Computed values

InGaZnO₄ in a low-density amorphous state at 5.53 g/cm³, O atom (bonded to 1 In, 1 Ga and 1 Zn; 2.42 Å from the defect) at an O vacancy holding two H (charge 0; as two H on metals; the missing O was bonded to 1 In and 2 Ga; nearest metals Ga at 1.6 Å, In at 2.2 Å, Ga at 2.5 Å, Zn at 2.9 Å and Ga at 3.6 Å) / HSE06 on r2SCAN geometries (remark: such values missed their lab check; a learned potential made the glass) / ¹⁷O quadrupole coupling constant (C_Q): 5.49 MHz